Computed values

[r2SCAN meta-GGA] IrCu3 [R-3m, No. 166]: G = 86 GPa, E-modulus = 227 GPa
[r2SCAN meta-GGA] AgIrS2 [R-3m, No. 166], (0001) slab (remark: may be polar): surface energy γ = 1.0 J m-2